DFT results

At the HSE06-D3(BJ)//r²SCAN+rVV10 level, the reaction Mo(CO)6 → Mo(CO)5* + CO at a full inhibitor layer of acetic acid (bound by AcOH + NH2* → C2H3O2* + NH3; 4.3 per nm²), less one molecule per cell, on non-crystalline Si3N4 with 4.3 surface NH2 and 4.3 surface NH per square nanometer (A = 1.16 nm² per cell) (remark: not checked against measurements; its edge-sharing tetrahedra may be unusually reactive; one patch of a glass that a learned potential made; the slab has a lower form) shows a transition-state level, with the zero of energy at the separated reactants of 0.62 eV, a transition-state energy relative to the adsorbed state of 1.27 eV, an inhibitor-induced shift in transition-state energy (inhibited minus uninhibited surface, each at its best site) of 0.13 eV, an E(adsorbed products) − E(separated reactants) of 0.20 eV and an energy of the separated products relative to the separated reactants of 0.38 eV.
At the PBEsol ΔSCF on r²SCAN+rVV10 geometries level, a C atom (in a molecule with no bond to the surface; bonded to H and 2 C; one of 2 alike) of intact adsorbed pyrrole on amorphous Al2O3 with 7.2 OH per nm² (coverage 0.90 per nm²) (remark: not checked against measurements; one small patch, and a learned potential made the glass; the surface is metastable, as it has a lower form; a bond of the surface opens) shows a core-level C 1s binding-energy shift (relative to C bonded to H and 2 C in gaseous pyrrole) of -0.82 eV.
At the r2SCAN level, an O atom (neighbours Ga at 1.84 Å (which has 5 O), Ga at 1.87 Å (5 O), Ga at 1.90 Å (3 O); 3.86 Å from the defect) at an O vacancy holding one H (charge 0; as H on metal; the missing O was bonded to 3 Ga; nearest metals Ga at 1.8 Å, Ga at 2.0 Å, Ga at 2.2 Å, Ga at 3.2 Å and Ga at 3.3 Å) in glassy Ga2O3 (remark: a learned potential made the glass; this form is never the stable one in HSE06) shows a spin-up minus spin-down s-electron count in the atomic PAW sphere of 0.006 electrons and a p-projected spin density integrated over the atomic PAW sphere of 0.040 electrons.
At the r²SCAN+rVV10 level, Rh_2 on bare Si(100)-p(2×2) with tilted (buckled) dimers (putative ground state, reactive adsorption included) (remark: it reacts with the surface, and a lower structure may well be missing) shows a d_min(Rh-Rh) in the cluster of 3.13 Å, a shortest bond length to surface Si of 2.18 Å, a net Hirshfeld spin moment of the cluster of 0.0 μ_B and an E_adh (vs. isolated cluster at its as-adsorbed geometry, positive if bound) of 9.73 eV.
At the r2SCAN level, an O atom (bonded to 4 In; 2.77 Å from the defect) at interstitial H (charge -1; as a hydroxyl; nearest metals In at 2.5 Å, In at 2.5 Å, In at 2.8 Å, In at 3.0 Å and In at 3.1 Å) in amorphous In-Ga oxide (In:Ga = 3:1) (remark: not checked against measurements; a learned potential made the glass; it may ionize in a larger cell; metals trap two of the electrons, and in HSE06 such forms are almost never as stable as charge +1; includes a lasting rearrangement of the glass; without the cell's charged background, about 0.2 eV higher per unit of positive charge; with the core hole its sign may differ) shows an initial-state ΔBE(O 1s) vs. the O mean in the defect-free film of 0.09 eV and an O 1s binding energy shift in the initial-state approximation, relative to the same atom without the defect of 0.27 eV.
At the r2SCAN level, a C_{O}-Si_{Hf} pair in monoclinic HfO2 (P21/c) (charge -2, at a 4-fold site of O, C1 symmetry, atom: the defect's C, with 1 Si, 3 Hf and 4 O as neighbours) shows a largest eigenvalue of the on-site force-constant matrix (all other atoms held fixed) of 27.1 eV/Å², a middle eigenvalue of the on-site force-constant matrix with all other atoms held fixed of 15.1 eV/Å² and a lowest eigenvalue of the single-atom Hessian (all other atoms frozen) of 12.3 eV/Å².
At the PBE0-D3(BJ)/SMD//B3LYP-D4 level, the splitting of the Si–Si bond of the SiGe model cluster SiH2(OH)-Si(SiH3)(GeH3)2 on reaction with the F⁻ anion under aqueous conditions (associative pathway, 3 additional explicit waters, etchant concentration 1 mol/L) (remark: this method missed its lab check; the change with temperature is unreliable) shows a log10 of the Eyring rate constant per bond (s⁻¹) at 80 °C and 1 M etchant of 3.2.
At the optB88-vdW//r²SCAN+rVV10 level, (2,4-dimethylpentadienyl)(ethylcyclopentadienyl)ruthenium adsorbed on a full inhibitor layer of acetic acid (bound by AcOH → C2H3O2* + ½ H2; 7.6 per nm²) on Ru(0001) (clean surface) (A = 1.57 nm² per cell) (remark: not checked against measurements) shows a molecular adsorption energy (negative if bound) of -0.64 eV.
At the ωB97M-V/SMD//B3LYP-D4 level, the breaking of the Si-N bond by HF2⁻(aq) in SiN_x modeled as the cluster Si(OH)F2-NHSiH3 (associative pathway, 3 additional explicit waters, etchant concentration 1 mol/L) (remark: this method missed its lab check; ωB97M-V's Si-N barriers are far below those from measured etch rates) shows a Gibbs free energy barrier at 25 °C (largest rise from the reactants or any preceding minimum) of 20.2 kJ mol⁻¹, a log10 of the Eyring rate constant per bond (s⁻¹) at 25 °C and 1 M etchant of 9.3 and a log_10 of the per-bond second-order Eyring rate constant (M⁻¹ s⁻¹) at 25 °C in the dilute limit of 9.3.
According to r²SCAN on HSE06 geometries, an O_{C}-V_{C} pair in 4H-SiC (4H polytype, charge -1, spin 1/2, on the hexagonal site of C and the quasi-cubic site of C, about Cs symmetry, nucleus: Si with 2 C at 2.19 to 2.20 Å and 3 Si at 2.30 to 2.42 Å, with the most spin) (remark: the isotropic part lacks core polarization) has an isotropic HFCC of ²⁹Si of -736 MHz and a silicon-29 dipolar hyperfine coupling constant (A∥ − A_iso)/2 of -8.85 MHz.
At the HSE06 on r²SCAN+rVV10 geometries level, cubic zinc-blende Al0.75Sc0.25N with 16.7% of the cations substituted by Gd (σ = 0, single SQS configuration, Al28Sc12Gd8N48) (remark: not checked against measurements; 4f levels left out) shows a ΔEv relative to wurtzite (anion alignment) of -0.10 eV and a conduction band minimum relative to that of the wurtzite phase, anion-aligned of -0.49 eV.
At the rev-vdW-DF2 level, the elementary step NH3(ads) + Cl(ads) → NH2(ads) + HCl(ads) on the Si-terminated (10-12) surface of TaSi2 (remark: this method missed its lab check) shows an activation barrier with respect to the separately adsorbed reactants of 1.31 eV.
According to ωB97M-V//ωB97X-D3(BJ), gaseous AlMeCl (name: chloro(methyl)aluminium) has an adiabatic ionization energy of 6.82 eV.
At the CCSD(T)//PBE0-D3(BJ) level, the gas-phase reaction Ca(acnac)2 → Ca(acnac) + acnac (acnac: 4-methylamino-3-penten-2-onato) (remark: not checked against measurements) shows a bond dissociation enthalpy, ΔH_298 of 470.7 kJ mol⁻¹.
At the r²SCAN+rVV10 level, a free-standing (111) film of 3 cation layers cut from polar orthorhombic (Pca21) ZrO2 (polar axis c, with 4 × (O replaced by 2 F) on each face per 46 Å² cell) (remark: not checked against measurements; it may have no barrier to the lower form; only metastable) shows an average Bader charge on the cations of cation plane 1, counting from the surface with positive polarization charge of 2.74 e, an average Bader charge on the cations of cation plane 2, counting from the surface with positive polarization charge of 2.69 e and an average Bader charge on the cations of cation plane 3, counting from the surface with positive polarization charge of 2.75 e.
At the r2SCAN level, a Ga atom (bonded to 4 O; 3.89 Å from the defect) at an O vacancy (charge 0; the missing O was bonded to 2 In and 1 Ga; nearest metals In at 1.7 Å, In at 2.3 Å, Ga at 2.4 Å, Ga at 3.1 Å and Zn at 3.5 Å) in amorphous 3:1:2 indium-gallium-zinc oxide (remark: not checked against measurements; a learned potential made the glass; it may ionize in a larger cell; with the core hole its sign may differ) shows an initial-state ΔBE(Ga 1s) vs. the Ga mean in the defect-free film of -0.29 eV and a Ga 1s binding energy shift in the initial-state approximation, relative to the same atom without the defect of -0.11 eV.
According to r2SCAN, a Zn atom (neighbours O at 1.93, 1.96, 1.96 and 2.06 Å; nearest metal Zn at 2.63 Å; 2.61 Å from the defect) at interstitial H (charge +1; as a hydroxyl; nearest metals Zn at 2.4 Å, Zn at 2.5 Å, Zn at 2.6 Å, In at 2.7 Å and Zn at 2.8 Å) in a-In-Zn-O (cation ratio In:Zn = 1:3) (remark: not checked against measurements; a learned potential made the glass; includes a lasting rearrangement of the glass; without the cell's charged background, about 0.2 eV higher per unit of positive charge; with the core hole its sign may differ) has an initial-state ΔBE(Zn 1s) vs. the Zn mean in the defect-free film of -0.24 eV and a Zn 1s binding energy shift in the initial-state approximation, relative to the same atom without the defect of -0.57 eV.
At the PBE0-D3(BJ)//ωB97X-D3(BJ) level, the gas-phase reaction e + BOCl → BO + Cl⁺ + 2e (remark: not checked against measurements) shows a thermochemical onset at 0 K of 18.14 eV.
At the ωB97X-D3(BJ) level, gaseous SrI⁻ (singlet, anion of: strontium monoiodide) shows a ZPVE of 0.011 eV and a harmonic vibrational wavenumber of 169 cm⁻¹.
According to scalar-relativistic MP2, a neutral Co atom interacting with a neutral W atom in vacuum (classical trajectories on the repulsive branch of the lowest potential curve found, at the stated c.m. energy) (remark: not checked against measurements; far from CCSD(T), as second order isn't enough) has a diffusion cross section at 100 eV of 3.84 Å² and a diffusion cross section at 300 eV of 2.60 Å².
According to LC-ωPBE-D3(BJ)/SMD//B3LYP-D4 with no outer waters, the aqueous conversion of [MoO3(C2H4NO2)(H2O)]⁻ (distorted octahedral, singlet, ligand bound by 1 amine N and 1 carboxyl O) to [MoO2(C2H4NO2)(OH)2]⁻ (octahedral, singlet, ligand bound by 1 amine N and 1 carboxyl O) (balanced by liquid water; ligand, in any protonation state: glycinate) (remark: not checked against measurements) has a ΔG°(25 °C) of 4.7 kJ mol⁻¹.
At the B2GP-PLYP-D3(BJ)//ωB97X-D3(BJ) level, the gas-phase dissociation SnMe3(NSi2H6) → SnMe3 + NSi2H6 (remark: not checked against measurements) shows a BDE(0 K) of 3.89 eV.
At the r2SCAN level, Rh on In's site in bixbyite In2O3 (Ia-3) (in its lowest form at each charge) (remark: not checked against measurements) shows a V_rel (q = +1, EF = VBM) of -6.1 Å³ and a V_rel (q = +1, EF = CBM) of -0.7 Å³.
According to ωB97M-V//r²SCAN+rVV10, the etch reaction ScF3(s) + pyridine(g) → ScF3(py)(g) (py = pyridine) of ScF3(s) (Pm-3m) (remark: only r2SCAN+rVV10 has a lab check's verdict) has a net reaction energy per atom removed of 2.19 eV.
According to r²SCAN-D4//ωB97X-D3(BJ), the gas-phase dissociative ionization e⁻ + InMe3(NH3) → InMe3⁺ + NH3 + 2 e⁻ (remark: not checked against measurements) has a thermochemical onset at 0 K of 8.42 eV.
According to r2SCAN, tetragonal (P42/nmc) HfO2 with Mg on 3.12% of the cation sites and compensating vacancies on 1.56% of the O sites (clamped to the polar phase's (001) plane at -2% biaxial strain, in its own lowest orientation, one quasi-random Hf31MgO63 cell) (remark: the same calculation in r2SCAN+rVV10 missed its lab check; the tetragonal cell has distorted in this method) has an energy difference from the polar Pca2_1 film, E − E_film(Pca2_1) of 46.2 meV per formula unit.
According to RPBE, Ru substituting for Sc at the Σ5 (310)[001] symmetric tilt grain boundary in L12 Al3Sc (one solute atom per 1.06 nm²) (remark: not checked against measurements) has a Rice-Wang change in work of separation per solute atom, solute left in its as-cleaved position (negative if embrittling) of 1.34 eV.
At the HSE06 on r²SCAN geometries level, an In atom (with a share of the trapped electrons; neighbours O at 2.11, 2.23, 2.24, 2.32 and 2.32 Å; nearest metal In at 2.86 Å; 3.62 Å from the defect) at an O vacancy holding one H (charge -1; as H on metal; the missing O was bonded to 1 In and 2 Zn; nearest metals Zn at 1.9 Å, Zn at 2.3 Å, Zn at 2.9 Å, In at 2.9 Å and Zn at 3.3 Å) in amorphous In-Ga-Zn oxide (In:Ga:Zn = 1:1:2) (remark: such values missed their lab check, which had only other elements; a learned potential made the glass; it may ionize in a larger cell; metals trap two of the electrons, and in HSE06 such forms are almost never as stable as charge +1; includes a lasting rearrangement of the glass) shows a C_Q(¹¹⁵In) of 146 MHz and a ηQ of 0.39.
According to optB88-vdW//rev-vdW-DF2, CHCC_ads → CCC_ads + H_ads on aluminum-terminated theta-phase CuAl2(001) (remark: the same calculation in rev-vdW-DF2 missed its lab check; the surface itself rearranges) has a forward barrier Ea,fwd, referenced to the adsorbed reactant of 2.05 eV.
According to optB86b-vdW, a parallel bilayer of BN sliding from Ab Bc to Ab Ca stacking (at -4% biaxial strain, sites lettered from the bottom, anions in capitals) (remark: not checked against measurements) has a fixed lattice constant (a = (1 + ε)a_monolayer at the applied strain ε) of 2.410 Å, a change in the electrostatic potential offset (upper vacuum plateau minus lower) of -228.9 mV, a 2D switchable OOP polarization (half the absolute change in dipole moment per area) of 1.013 pC/m, a monolayer 2D elastic constant C11 of 370.8 N/m and a monolayer 2D elastic constant C12 of 122.0 N/m.
According to ωB97X-D3(BJ), the gas-phase oxidative addition CoCp(CO) + Si2H6 → Co(SiH3)2Cp(CO) has a q(Co) (Hirshfeld, reactant 1) of 0.15 e, a bond length r(Si–Si) for the reacting bond of reactant 2 of 2.33 Å, a Mayer bond order of the reacting Si–Si bond in the second reactant of 0.95 and a Hirshfeld charge q(Si) at the reaction centre of the second reactant of 0.2 e.
According to B2GP-PLYP-D3(BJ)//ωB97X-D3(BJ), the electron-impact fragmentation of HfCl4(PH3) gas into the cation HfCl3(PH3)⁺ and the atomic anion Cl⁻ (remark: not checked against measurements) has a thermochemical onset at 0 K of 7.68 eV.